DFT results

Within DFT-r2SCAN, hexagonal LaTaSi<sub>3</sub> (space group P6<sub>3</sub>/mmc, hexagonal) is found to have a ρ<sub>calc</sub> of 6.92 g cm⁻³, an energy above the lowest-energy combination of other phases of 15 meV atom⁻¹, an E<sub>coh</sub> per atom of 5.82 eV/atom and a total density of states (TDOS) at E<sub>F</sub> of 0.48 per eV per atom.
Within r²SCAN+D4, 3R-NbS2 (space group R3m) is found to have a ρ<sub>calc</sub> of 4.36 g cm⁻³ and an energy above the lowest-energy combination of other phases of -2 meV atom⁻¹. In experiments on it, the density is 4.4 g/cm³ (rhombohedral, 298 K).
Within optB86b-vdW, AsTeSe4 (space group C2/m) is found to have a ρ<sub>calc</sub> of 5.76 g cm⁻³, an energy above the lowest-energy combination of other phases of 54 meV atom⁻¹ and a total density of states (TDOS) at E<sub>F</sub> of 0.45 per eV per atom.
Within r²SCAN+rVV10, N8Te6 (space group Fm-3m) (no spin) is found to have a ρ<sub>calc</sub> of 5.06 g cm⁻³ and an E<sub>coh</sub> per atom of 2.77 eV/atom.
trigonal Li<sub>5</sub>MgPb<sub>3</sub> (space group P3m1, trigonal) was studied in DFT-r2SCAN, where its ρ<sub>calc</sub> equals 5.89 g cm⁻³, its energy above the lowest-energy combination of other phases equals 44 meV atom⁻¹, its E<sub>coh</sub> per atom equals 2.31 eV/atom and its total density of states (TDOS) at E<sub>F</sub> equals 0.25 per eV per atom.
Within DFT-r2SCAN, monoclinic Pb<sub>5</sub>Zr<sub>3</sub>Ti<sub>2</sub>O<sub>15</sub> (space group Cm, monoclinic) is found to have a ρ<sub>calc</sub> of 7.89 g cm⁻³, an energy above the lowest-energy combination of other phases of 33 meV atom⁻¹ and an E<sub>coh</sub> per atom of 5.96 eV/atom.
Within DFT-r2SCAN, tetragonal LaY<sub>7</sub>Pd<sub>40</sub>Sn<sub>8</sub> (space group I4/mmm, tetragonal) is found to have a ρ<sub>calc</sub> of 9.79 g cm⁻³, an energy above the lowest-energy combination of other phases of 24 meV atom⁻¹, an E<sub>coh</sub> per atom of 4.69 eV/atom and a total density of states (TDOS) at E<sub>F</sub> of 0.16 per eV per atom.
orthorhombic BaCr<sub>2</sub>O<sub>4</sub> (space group Pmmn, orthorhombic) was studied in DFT-r2SCAN, where its ρ<sub>calc</sub> equals 5.40 g cm⁻³, its energy above the lowest-energy combination of other phases equals -61 meV atom⁻¹ and its E<sub>coh</sub> per atom equals 5.53 eV/atom. Experiment gives BaCr2O4 (orthorhombic) a density of 4.9 g/cm³.
cubic perovskite ThTaN<sub>3</sub> was studied in r²SCAN+rVV10, where its ρ<sub>calc</sub> equals 11.49 g cm⁻³, its energy above the lowest-energy combination of other phases equals 227 meV atom⁻¹ and its E<sub>coh</sub> per atom equals 7.37 eV/atom.
monoclinic Ca<sub>2</sub>Pt<sub>2</sub>Ge (space group C2/c, monoclinic) was studied in DFT-r2SCAN, where its ρ<sub>calc</sub> equals 8.57 g cm⁻³, its energy above the lowest-energy combination of other phases equals -23 meV atom⁻¹, its E<sub>coh</sub> per atom equals 4.91 eV/atom and its total density of states (TDOS) at E<sub>F</sub> equals 0.46 per eV per atom.
Within r²SCAN+rVV10, trigonal In<sub>16</sub>Ge<sub>15</sub>RuTe<sub>48</sub> (space group P31m, trigonal) is found to have a ρ<sub>calc</sub> of 5.98 g cm⁻³, an energy above the lowest-energy combination of other phases of 29 meV atom⁻¹ and an E<sub>coh</sub> per atom of 3.12 eV/atom.
HfZrO (space group Pmn21) was studied in DFT-r2SCAN, where its ρ<sub>calc</sub> equals 10.16 g cm⁻³, its energy above the lowest-energy combination of other phases equals 36 meV atom⁻¹, its E<sub>coh</sub> per atom equals 6.89 eV/atom and its total density of states (TDOS) at E<sub>F</sub> equals 0.29 per eV per atom.
Within r²SCAN+rVV10, 1T-RhTe<sub>2</sub> (space group P-3m1, trigonal) (no spin) is found to have a ρ<sub>calc</sub> of 8.26 g cm⁻³, an E<sub>coh</sub> per atom of 4.05 eV/atom and a total density of states (TDOS) at E<sub>F</sub> of 0.53 per eV per atom. Experiment gives RhTe2 (P-3m1) a density of 8.26 g/cm³ (X-ray density).
Within DFT-r2SCAN, tetragonal Sc<sub>5</sub>MgAl<sub>4</sub> (space group P4/mmm, tetragonal) is found to have a ρ<sub>calc</sub> of 2.98 g cm⁻³, an energy above the lowest-energy combination of other phases of 21 meV atom⁻¹, an E<sub>coh</sub> per atom of 4.01 eV/atom and a total density of states (TDOS) at E<sub>F</sub> of 0.48 per eV per atom.
Within r²SCAN+U, tetragonal Sr<sub>7</sub>Cu<sub>8</sub>MgO<sub>16</sub> (space group I-4m2, tetragonal) is found to have a ρ<sub>calc</sub> of 5.64 g cm⁻³ and an energy above the lowest-energy combination of other phases of 63 meV atom⁻¹.
rhombohedral Ba<sub>2</sub>SbI (space group R-3m, rhombohedral) was studied in r²SCAN+rVV10, where its ρ<sub>calc</sub> equals 4.81 g cm⁻³, its energy above the lowest-energy combination of other phases equals -26 meV atom⁻¹ and its E<sub>coh</sub> per atom equals 3.85 eV/atom.
Within DFT-r2SCAN, orthorhombic RbMnGaF<sub>6</sub> (space group Pnma, orthorhombic) is found to have a ρ<sub>calc</sub> of 4.09 g cm⁻³, an energy above the lowest-energy combination of other phases of -18 meV atom⁻¹ and an E<sub>coh</sub> per atom of 4.34 eV/atom.
Within DFT-r2SCAN, Zr6ON5 (space group Cmc21) is found to have a ρ<sub>calc</sub> of 7.25 g cm⁻³, an E<sub>coh</sub> per atom of 7.14 eV/atom and a total density of states (TDOS) at E<sub>F</sub> of 0.334 per eV per atom.
Nb2PtTe6 (space group C2/m) was studied in r²SCAN+rVV10, where its ρ<sub>calc</sub> equals 7.94 g cm⁻³, its energy above the lowest-energy combination of other phases equals 28 meV atom⁻¹, its E<sub>coh</sub> per atom equals 4.33 eV/atom and its total density of states (TDOS) at E<sub>F</sub> equals 0.45 per eV per atom.
Within DFT-r2SCAN, triclinic Cu<sub>2</sub>InAlTeS<sub>3</sub> (space group P1, triclinic) is found to have a ρ<sub>calc</sub> of 4.71 g cm⁻³, an energy above the lowest-energy combination of other phases of 75 meV atom⁻¹ and an E<sub>coh</sub> per atom of 3.77 eV/atom.
Within DFT-r2SCAN, SrZn2As2 (space group Pnma) is found to have a ρ<sub>calc</sub> of 5.57 g cm⁻³, an energy above the lowest-energy combination of other phases of 29 meV atom⁻¹ and an E<sub>coh</sub> per atom of 2.87 eV/atom.
Within r²SCAN+rVV10, monoclinic Ag<sub>2</sub>ZnGeTeS<sub>3</sub> (space group Cm, monoclinic) is found to have a ρ<sub>calc</sub> of 5.22 g cm⁻³, an energy above the lowest-energy combination of other phases of 70 meV atom⁻¹ and an E<sub>coh</sub> per atom of 3.33 eV/atom.
Within r²SCAN+rVV10, AgV2Se4 (space group P3m1) is found to have a ρ<sub>calc</sub> of 6.26 g cm⁻³, an energy above the lowest-energy combination of other phases of 77 meV atom⁻¹, an E<sub>coh</sub> per atom of 4.09 eV/atom and a total density of states (TDOS) at E<sub>F</sub> of 0.29 per eV per atom.
Within HSEsol, cubic Cs<sub>16</sub>Ag<sub>7</sub>Nd<sub>8</sub>CuBr<sub>48</sub> (space group Fm-3m, cubic) is found to have a ρ<sub>calc</sub> of 4.60 g cm⁻³ and an energy above the lowest-energy combination of other phases of 23 meV atom⁻¹.
monoclinic FeSbSe (space group P2<sub>1</sub>/c, monoclinic) was studied in DFT-r2SCAN, where its ρ<sub>calc</sub> equals 7.90 g cm⁻³, its energy above the lowest-energy combination of other phases equals 137 meV atom⁻¹ and its E<sub>coh</sub> per atom equals 3.38 eV/atom. As measured, it has a density of 7.65 g/cm³ (arsenopyrite type, 298 K, X-ray density).
Within DFT-r2SCAN, tetragonal SrCu<sub>4</sub>Al<sub>2</sub> (space group I4/mcm, tetragonal) is found to have a ρ<sub>calc</sub> of 5.76 g cm⁻³, an energy above the lowest-energy combination of other phases of 25 meV atom⁻¹, an E<sub>coh</sub> per atom of 3.75 eV/atom and a total density of states (TDOS) at E<sub>F</sub> of 0.42 per eV per atom.
Within r²SCAN+rVV10, cubic Cs<sub>2</sub>LiScCl<sub>6</sub> (space group Fm-3m, cubic) is found to have a ρ<sub>calc</sub> of 3.34 g cm⁻³, an energy above the lowest-energy combination of other phases of -21 meV atom⁻¹ and an E<sub>coh</sub> per atom of 3.99 eV/atom.
LaNiAg (space group Pnma) was studied in DFT-r2SCAN, where its ρ<sub>calc</sub> equals 8.17 g cm⁻³, its energy above the lowest-energy combination of other phases equals 52 meV atom⁻¹, its E<sub>coh</sub> per atom equals 4.06 eV/atom and its total density of states (TDOS) at E<sub>F</sub> equals 0.52 per eV per atom.
rhombohedral Bi<sub>2</sub>Ge<sub>3</sub>S<sub>6</sub> (space group R3m, rhombohedral) was studied in r²SCAN+rVV10, where its ρ<sub>calc</sub> equals 5.45 g cm⁻³, its energy above the lowest-energy combination of other phases equals 130 meV atom⁻¹, its E<sub>coh</sub> per atom equals 3.49 eV/atom and its total density of states (TDOS) at E<sub>F</sub> equals 0.16 per eV per atom.
Within DFT-r2SCAN, fcc Pr (space group Fm-3m) is found to have a ρ<sub>calc</sub> of 6.38 g cm⁻³, an energy above the lowest-energy combination of other phases of 11 meV atom⁻¹ and a total density of states (TDOS) at E<sub>F</sub> of 1.38 per eV per atom. In the lab, Pr (Fm-3m) shows a density of 6.805 g/cm³ (β (fcc), X-ray diffraction).
VCr2C (space group Cmcm) was studied in DFT-r2SCAN, where its ρ<sub>calc</sub> equals 7.03 g cm⁻³, its energy above the lowest-energy combination of other phases equals 199 meV atom⁻¹, its E<sub>coh</sub> per atom equals 4.92 eV/atom and its total density of states (TDOS) at E<sub>F</sub> equals 0.72 per eV per atom.
Within r²SCANh, monoclinic Ba<sub>16</sub>Mn<sub>7</sub>VO<sub>32</sub> (space group Cm, monoclinic) is found to have a ρ<sub>calc</sub> of 6.33 g cm⁻³ and an energy above the lowest-energy combination of other phases of 32 meV atom⁻¹.